Crystal; Symmetry; Case; Method; Remark; Result
CsCl-type InPd; -; -; DFT-r2SCAN; doubtful; density of states N(E) averaged over approximately EF ± 0.4 eV 0.346 states/eV per atom
Pt4SiGe; #74; -; DFT-r2SCAN; -; density of states N(E) averaged over approximately EF ± 0.4 eV 0.245 states/eV per atom
NiMo3Se8; R-3; -; DFT (LDA); -; "density of states N(E) averaged over approximately EF ± 0.4 eV 0.796 states/eV per atom; spin polarization near the Fermi level -6.20 %; maximum local spin moment 1.033 Bohr magnetons"
Y3ZnAlIn; #139; -; DFT (LDA); -; density of states N(E) averaged over approximately EF ± 0.4 eV 0.630 states/eV per atom
In4N3Sb; #25; -; DFT-HSE06; -; density of states N(E) averaged over approximately EF ± 0.4 eV 0.140 states/eV per atom
MnFeNi10; #12; -; DFT-r2SCAN; -; "density of states N(E) averaged over approximately EF ± 0.4 eV 0.738 states/eV per atom; spin polarization near the Fermi level -60.92 %; maximum local spin moment 3.601 Bohr magnetons"
Ta2TiMo9; #71; -; DFT-r2SCAN; -; "density of states N(E) averaged over approximately EF ± 0.4 eV 0.525 states/eV per atom; maximum zone-centre phonon frequency ω_max of the modelled cell 284.0 cm⁻¹; energy of mixing ΔE_mix (reference states: TiMo3 and TaMo3, both in space group Immm) -1.876 meV/atom"
ZnGa3N4; P-43m; -; BEEF-vdW; -; "density of states N(E) averaged over approximately EF ± 0.4 eV 0.483 states/eV per atom; maximum zone-centre phonon frequency ω_max of the modelled cell 627.4 cm⁻¹; energy of mixing ΔE_mix (reference states: ZnN and GaN, both in space group F-43m) 15.07 meV/atom"
MoNb5N6; #189; -; DFT-PBEsol; -; "density of states N(E) averaged over approximately EF ± 0.4 eV 0.226 states/eV per atom; Voigt–Reuss–Hill shear modulus 208.0 GPa; Young's modulus (Voigt–Reuss–Hill average) 520.3 GPa; elastic stiffness constant C11 627.6 GPa; elastic stiffness constant C12 221.1 GPa; elastic stiffness constant C13 195.0 GPa"
NbMoCr2C2; #99; -; AM05; -; density of states N(E) averaged over approximately EF ± 0.4 eV 0.665 states/eV per atom
Ag6TeSe6; R-3m; -; TASK; -; density of states N(E) averaged over approximately EF ± 0.4 eV 0.380 states/eV per atom
ScYAlN3; #164; on the lattice of ScInAlN3; DFT (LDA); -; density of states N(E) averaged over approximately EF ± 0.4 eV 0.029 states/eV per atom